crystal, space group, functional, remark, result
Mg1 Ni2 Zr2, "P4/mbm, No. 127", DFT-r2SCAN, -, average Bader volume per Mg atom 7.0 Å^3; average Bader volume per Zr atom 16.4 Å^3; average Bader volume per Ni atom 22.8 Å^3
La3Co2Sn3, C2/m, DFT-r2SCAN, -, elastic tensor component C11 92.8 GPa; elastic tensor component C12 55.6 GPa; elastic tensor component C13 22.1 GPa; elastic tensor component C22 135 GPa; elastic tensor component C23 47.4 GPa; elastic tensor component C33 111 GPa
Sc3Ni2Ge4, C2/m, DFT-r2SCAN, -, Ni–Ge nearest-neighbor distance 2.33 Å; Sc–Ni nearest-neighbor distance 2.72 Å; Sc–Ge nearest-neighbor distance 2.80 Å
Br4 Cd1 V1, "C2/m, No. 12", r2SCAN+U+rVV10, -, ΔE_hull 5 meV per atom; density 4.89 g/cm³
Ni1 O12 Pu3 Rb2, "R-3m, No. 166", DFT-r2SCAN, -, ΔEf -2.29 eV atom⁻¹
Al3 Ni3 Sc1 Zr2, "Amm2, No. 38", DFT-r2SCAN, -, interband imaginary permittivity ε″ at 0.5 eV 18; interband imaginary permittivity ε″ at 0.75 eV 31; interband imaginary permittivity ε″ at 1 eV 29; interband imaginary permittivity ε″ at 1.25 eV 28; interband imaginary permittivity ε″ at 1.5 eV 30; interband imaginary permittivity ε″ at 2 eV 29
Au7 Bi1 Sr2, "P-4m2, No. 115", DFT-r2SCAN, -, average interband ε₂ between 800 and 2500 nm 38
Cs2 Er2 S6 U1, "C2/m, No. 12", r2SCAN+rVV10, 4f levels left out, ΔE_hull 0.0 meV per atom; density 5.08 g/cm³; net magnetic moment excluding 4f moments 0.00 μB per formula unit; formation energy per atom including spin-orbit coupling -2.071 eV atom⁻¹
Co9 Nd1 Si2, "I4_1/amd, No. 141", DFT-r2SCAN, -, local magnetic moment on Nd excluding 4f moments -0.18 μ_B; local magnetic moment on Si excluding 4f moments -0.08 μ_B
Rb3 Se6 Tm1 Y2, "C2/m, No. 12", r2SCAN+rVV10 shifted to the HSE06 gap, -, long-wavelength index of refraction 2.25; electronic dielectric constant 5.06; optical constant n at 589 nm 2.38; zero-frequency electronic birefringence Δn(0) 0.095; optical birefringence at 589 nm 0.130; Abbe number Vd 12
Ge4 Ho3 Pd4, "Immm, No. 71", DFT-r2SCAN, -, optical reflectivity R at 450 nm 45 %; optical reflectivity R at 550 nm 46 %; optical reflectivity R at 633 nm 45 %; optical reflectivity R at 650 nm 45 %
Ag1 Ge1 Ir1 O6, "C2/c, No. 15", DFT-r2SCAN, -, electric field gradient (EFG) Vzz at silver nuclei -9.84 ×10²¹ V/m²; EFG asymmetry (Ag) 0.47; electric field gradient (EFG) Vzz at germanium nuclei -4.07 ×10²¹ V/m²; EFG asymmetry (Ge) 0.43; unsigned quadrupole coupling constant (QCC) of Ge 19.3 MHz; highest Ge NQR frequency 3.17 MHz
Al4 Ir1 Pd1 Y2, "Amm2, No. 38", DFT-r2SCAN, -, per-atom electron population of the occupied Y(4d) states 2.0; EF-referenced center of mass of the occupied Y 4d partial DOS -2.33 eV; per-atom electron population of the occupied Ir(5d) states 8.2; EF-referenced center of mass of the occupied Ir 5d partial DOS -2.97 eV; per-atom electron population of the occupied Pd(4d) states 9.3; EF-referenced center of mass of the occupied Pd 4d partial DOS -4.00 eV
TiRhPdAl, I-4m2, DFT-r2SCAN, -, per-atom electron population of the occupied Ti(3d) states 2.8; EF-referenced center of mass of the occupied Ti 3d partial DOS -2.66 eV; per-atom electron population of the occupied Rh(4d) states 8.4; EF-referenced center of mass of the occupied Rh 4d partial DOS -3.24 eV; per-atom electron population of the occupied Pd(4d) states 9.2; EF-referenced center of mass of the occupied Pd 4d partial DOS -4.35 eV
Mn1 O6 Rh1 V1, "P-31c, No. 163", r2SCAN+U, -, electric field gradient (EFG) Vzz at manganese nuclei -0.84 ×10²¹ V/m²; EFG asymmetry (Mn) 0.21; unsigned quadrupole coupling constant (QCC) of Mn 6.69 MHz; highest Mn NQR frequency 1.99 MHz; electric field gradient (EFG) Vzz at rhodium nuclei -4.16 ×10²¹ V/m²; EFG asymmetry (Rh) 0.02
As1 B2 Ru5 Ta2, "P4/mbm, No. 127", DFT-r2SCAN, -, volume 12.7 Å^3/atom